Simulation summary

| formula | system | theory | remark | result |
|---|---|---|---|---|
| amorphous Ga-Zn mixed oxide with a molar Ga-to-Zn ratio of 2:1 | O atom (neighbours Ga at 1.86 Å (which has 4 O), Ga at 1.90 Å (3 O), Ga at 1.92 Å (4 O); 2.38 Å from the defect) at an O vacancy holding one H (charge +1; as H on metal; the missing O was bonded to 2 Ga and 2 Zn; nearest metals Ga at 1.7 Å, Ga at 2.2 Å, Zn at 2.5 Å, Zn at 2.5 Å and Zn at 2.9 Å) | HSE06 on r2SCAN geometries | such values missed their lab check; a learned potential made the glass | ¹⁷O quadrupolar coupling constant C_Q 6.31 MHz; quadrupole asymmetry parameter η 0.59 |
| amorphous In-Ga mixed oxide with a molar In-to-Ga ratio of 1:5 | O atom (neighbours Ga at 1.86 Å (which has 4 O), Ga at 1.92 Å (5 O), In at 2.03 Å (5 O); 2.39 Å from the defect) at interstitial H (charge -1; as H on metal; nearest metals Ga at 1.6 Å, Ga at 2.1 Å, In at 2.9 Å, Ga at 3.0 Å and Ga at 3.0 Å) | LAK on r2SCAN geometries | such values missed their lab check; a learned potential made the glass; usually not the lowest form at this charge | ¹⁷O quadrupolar coupling constant C_Q 6.39 MHz; quadrupole asymmetry parameter η 0.33 |
| amorphous In-Ga oxide (In:Ga = 1:1) | O atom (bonded to 2 In and 2 Ga at 1.85 to 2.50 Å), defect-free, quenched sample 5 | HSE06 on r2SCAN geometries | such values missed their lab check; a learned potential made the glass | ¹⁷O quadrupolar coupling constant C_Q 3.73 MHz |
| amorphous In2O3 (a-In2O3) | O atom (of a hydroxyl; neighbours In at 2.23 Å (which has 6 O), In at 2.38 Å (5 O), In at 2.59 Å (5 O); H at 0.986 Å; 0.99 Å from the defect) at interstitial H (charge -1; as a hydroxyl; nearest metals In at 2.5 Å, In at 2.6 Å, In at 2.8 Å, In at 2.9 Å and In at 3.0 Å) | r2SCAN meta-GGA | such values missed their lab check; a learned potential made the glass; it may ionize in a larger cell; metals trap two of the electrons, and in HSE06 such forms are almost never as stable as charge +1; includes a lasting rearrangement of the glass | ¹⁷O quadrupolar coupling constant C_Q -5.12 MHz; quadrupole asymmetry parameter η 0.41 |
| amorphous In-Ga-Zn oxide (In:Ga:Zn = 2:1:2) | O atom (bonded to 1 Ga and 2 Zn; to 1 In, 1 Ga and 2 Zn without the defect; 2.59 Å from the defect) at interstitial H (charge -1; as a hydroxyl; nearest metals In at 2.6 Å, In at 2.6 Å, Zn at 2.8 Å, In at 2.9 Å and Zn at 3.1 Å) | r2SCAN meta-GGA | such values missed their lab check; a learned potential made the glass; it may ionize in a larger cell; metals trap two of the electrons, and in HSE06 such forms are almost never as stable as charge +1 | ¹⁷O quadrupolar coupling constant C_Q -3.21 MHz; quadrupole asymmetry parameter η 0.74 |
| In-Ga-Zn oxide (amorphous, 1:1:4 metal atomic ratio) | O atom (bonded to 2 In and 2 Zn; 3.34 Å from the defect) at interstitial H (charge -1; as a hydroxyl; nearest metals Ga at 2.5 Å, Zn at 2.6 Å, Zn at 2.6 Å, Zn at 2.9 Å and Ga at 2.9 Å) | LAK on r2SCAN geometries | such values missed their lab check; a learned potential made the glass; it may ionize in a larger cell; metals trap two of the electrons, and in HSE06 such forms are almost never as stable as charge +1; the sign means little, as η is near 1 | ¹⁷O quadrupolar coupling constant C_Q 1.93 MHz |
| In-Ga-Zn oxide (amorphous, 10:1:1 metal atomic ratio) | O atom (bonded to 4 In at 2.07 to 2.37 Å), melt-quench model no. 5, without defects | HSE06 on r2SCAN geometries | such values missed their lab check; a learned potential made the glass | ¹⁷O quadrupolar coupling constant C_Q 2.10 MHz |
| amorphous In-Zn mixed oxide with a molar In-to-Zn ratio of 5:1 | O atom (bonded to 2 In and 2 Zn; 1.72 Å from the defect) at an O vacancy (charge +2; the missing O was bonded to 3 In and 1 Zn; nearest metals Zn at 1.3 Å, In at 2.3 Å, In at 2.4 Å, In at 2.9 Å and Zn at 3.2 Å) | LAK on r2SCAN geometries | such values missed their lab check; a learned potential made the glass; includes a lasting rearrangement of the glass | ¹⁷O quadrupolar coupling constant C_Q 2.32 MHz |
| amorphous In-Zn mixed oxide with a molar In-to-Zn ratio of 1:5 | O atom (bonded to 1 In and 3 Zn; 3.52 Å from the defect) at an O vacancy holding one H (charge -1; as H on metal; the missing O was bonded to 1 In and 3 Zn; nearest metals Zn at 1.9 Å, Zn at 2.0 Å, Zn at 2.1 Å, In at 2.6 Å and Zn at 3.1 Å) | HSE06 on r2SCAN geometries | such values missed their lab check; a learned potential made the glass; metals trap two of the electrons, and in HSE06 such forms are almost never as stable as charge +1 | ¹⁷O quadrupolar coupling constant C_Q -3.42 MHz |
| amorphous In-Ga mixed oxide with a molar In-to-Ga ratio of 3:1 | O atom (bonded to 3 In and 1 Ga at 2.04 to 2.21 Å), melt-quench model no. 6, without defects | r2SCAN meta-GGA | such values missed their lab check; a learned potential made the glass | ¹⁷O quadrupolar coupling constant C_Q 1.83 MHz; quadrupole asymmetry parameter η 0.78 |
| amorphous In-Ga mixed oxide with a molar In-to-Ga ratio of 2:1 | O atom (bonded to 2 In and 1 Ga; 2.14 Å from the defect) at an O vacancy (charge +2; the missing O was bonded to 2 In and 1 Ga; nearest metals Ga at 2.0 Å, In at 2.0 Å, In at 2.5 Å, In at 3.4 Å and In at 3.4 Å) | r2SCAN meta-GGA | such values missed their lab check; a learned potential made the glass | ¹⁷O quadrupolar coupling constant C_Q 6.02 MHz; quadrupole asymmetry parameter η 0.39 |
| amorphous Ga-Zn mixed oxide with a molar Ga-to-Zn ratio of 1:2 | O atom (bonded to 1 Ga and 3 Zn; 2.56 Å from the defect) at an O vacancy holding two H (charge +2; as one H on metal and a hydroxyl; the missing O was bonded to 1 Ga and 3 Zn; nearest metals Ga at 1.7 Å, Zn at 2.3 Å, Zn at 2.8 Å, Zn at 3.0 Å and Zn at 3.4 Å) | HSE06 on r2SCAN geometries | such values missed their lab check; a learned potential made the glass | ¹⁷O quadrupolar coupling constant C_Q -2.71 MHz |
| amorphous Ga-Zn mixed oxide with a molar Ga-to-Zn ratio of 1:5 | O atom (bonded to 4 Zn at 1.87 to 2.02 Å) (the higher in coupling of 2 such), melt-quench model no. 6, without defects | r2SCAN meta-GGA | such values missed their lab check; a learned potential made the glass | ¹⁷O quadrupolar coupling constant C_Q 2.47 MHz; quadrupole asymmetry parameter η 0.38 |
| amorphous In-Zn mixed oxide with a molar In-to-Zn ratio of 1:3 | O atom (of a hydroxyl; neighbours Zn at 2.06 Å (which has 4 O), In at 2.16 Å (5 O), In at 2.30 Å (6 O); H at 1.019 Å; 1.02 Å from the defect) at interstitial H (charge +1; as a hydroxyl; nearest metals Zn at 2.3 Å, Zn at 2.4 Å, In at 2.6 Å, In at 2.8 Å and In at 2.9 Å) | HSE06 on r2SCAN geometries | such values missed their lab check; a learned potential made the glass; the sign means little, as η is near 1 | ¹⁷O quadrupolar coupling constant C_Q -3.33 MHz; quadrupole asymmetry parameter η 0.91 |
| amorphous In-Zn mixed oxide with a molar In-to-Zn ratio of 2:1 | O atom (bonded to 3 In and 1 Zn; 3.54 Å from the defect) at interstitial H (charge -1; as a hydroxyl; nearest metals Zn at 2.4 Å, Zn at 2.5 Å, In at 2.7 Å, In at 2.8 Å and In at 3.0 Å) | r2SCAN meta-GGA | such values missed their lab check; a learned potential made the glass; metals trap two of the electrons, and in HSE06 such forms are almost never as stable as charge +1; includes a lasting rearrangement of the glass | ¹⁷O quadrupolar coupling constant C_Q -2.45 MHz; quadrupole asymmetry parameter η 0.75 |
| In-Ga-Zn oxide (amorphous, 2:1:1 metal atomic ratio) | O atom (bonded to 3 In and 1 Zn; 3.05 Å from the defect) at an O vacancy (charge 0; the missing O was bonded to 1 In and 2 Ga; nearest metals Ga at 1.1 Å, Ga at 1.7 Å, In at 2.6 Å, In at 3.0 Å and Zn at 3.3 Å) | r2SCAN meta-GGA | such values missed their lab check; a learned potential made the glass; the sign means little, as η is near 1 | ¹⁷O quadrupolar coupling constant C_Q 1.15 MHz; quadrupole asymmetry parameter η 0.97 |
| In-Ga-Zn oxide (amorphous, 5:1:6 metal atomic ratio) | O atom (bonded to 1 In, 1 Ga and 2 Zn; 3.97 Å from the defect) at interstitial H (charge -1; as a hydroxyl; nearest metals Zn at 2.4 Å, Zn at 2.4 Å, Zn at 2.4 Å, Ga at 2.6 Å and In at 2.7 Å) | LAK on r2SCAN geometries | such values missed their lab check; a learned potential made the glass; it may ionize in a larger cell; metals trap two of the electrons, and in HSE06 such forms are almost never as stable as charge +1; includes a lasting rearrangement of the glass | ¹⁷O quadrupolar coupling constant C_Q -2.58 MHz |
| In-Ga-Zn oxide (amorphous, 3:2:1 metal atomic ratio) | O atom (bonded to 1 In, 1 Ga and 1 Zn; 3.77 Å from the defect) at an O vacancy (charge +2; the missing O was bonded to 1 In, 1 Ga and 1 Zn; nearest metals Ga at 2.1 Å, Zn at 2.1 Å, In at 2.2 Å, Ga at 3.1 Å and Ga at 3.3 Å) | LAK on r2SCAN geometries | such values missed their lab check; a learned potential made the glass | ¹⁷O quadrupolar coupling constant C_Q 4.80 MHz |
| amorphous Ga-Zn oxide (Ga:Zn = 1:1) | O atom (bonded to 2 Ga and 2 Zn at 1.88 to 2.30 Å), defect-free, quenched sample 4 | HSE06 on r2SCAN geometries | such values missed their lab check; a learned potential made the glass | ¹⁷O quadrupolar coupling constant C_Q -2.90 MHz |
| amorphous In-Ga mixed oxide with a molar In-to-Ga ratio of 1:2 | O atom (bonded to 1 In and 2 Ga; 3.43 Å from the defect) at interstitial H (charge -1; as H on metal; nearest metals Ga at 1.8 Å, In at 2.0 Å, In at 2.1 Å, Ga at 3.0 Å and Ga at 3.6 Å) | LAK on r2SCAN geometries | such values missed their lab check; a learned potential made the glass; usually not the lowest form at this charge | ¹⁷O quadrupolar coupling constant C_Q 4.78 MHz |
| In-Ga-Zn oxide (amorphous, 3:1:2 metal atomic ratio) | O atom (bonded to 1 In and 2 Ga; 3.63 Å from the defect) at two interstitial H from a split H2 (charge 0; as one H on metal and a hydroxyl; the metals nearest to either H are Zn at 1.6 Å, Zn at 1.9 Å, Ga at 2.3 Å, Zn at 2.5 Å and In at 2.7 Å) | HSE06 on r2SCAN geometries | such values missed their lab check; a learned potential made the glass; includes a lasting rearrangement of the glass | ¹⁷O quadrupolar coupling constant C_Q 5.84 MHz |
| InGaZnO4 in a low-density amorphous state at 5.53 g/cm³ | O atom (bonded to 1 In, 1 Ga and 2 Zn; 2.47 Å from the defect) at an O vacancy with one H 2.2 Å away (charge -1; as H on metal; the missing O was bonded to 2 In and 1 Ga; the metals nearest to the vacant site are In at 1.4 Å, In at 1.9 Å, Ga at 2.9 Å, Zn at 3.0 Å and Ga at 3.1 Å) | HSE06 on r2SCAN geometries | such values missed their lab check; a learned potential made the glass; it may ionize in a larger cell; metals trap two of the electrons, and in HSE06 such forms are almost never as stable as charge +1; the sign means little, as η is near 1 | ¹⁷O quadrupolar coupling constant C_Q -4.57 MHz |
| amorphous In-Zn mixed oxide with a molar In-to-Zn ratio of 1:2 | O atom (bonded to 2 In and 1 Zn at 1.91 to 2.12 Å), melt-quench model no. 4, without defects | HSE06 on r2SCAN geometries | such values missed their lab check; a learned potential made the glass | ¹⁷O quadrupolar coupling constant C_Q 5.80 MHz |
| In-Ga-Zn oxide (amorphous, 1:4:1 metal atomic ratio) | O atom (bonded to 1 In and 3 Ga; 3.22 Å from the defect) at interstitial H (charge -1; as a hydroxyl; nearest metals Ga at 2.5 Å, Ga at 2.5 Å, Ga at 2.7 Å, Ga at 2.9 Å and Zn at 2.9 Å) | r2SCAN meta-GGA | such values missed their lab check; a learned potential made the glass; metals trap two of the electrons, and in HSE06 such forms are almost never as stable as charge +1; includes a lasting rearrangement of the glass | ¹⁷O quadrupolar coupling constant C_Q 3.44 MHz; quadrupole asymmetry parameter η 0.85 |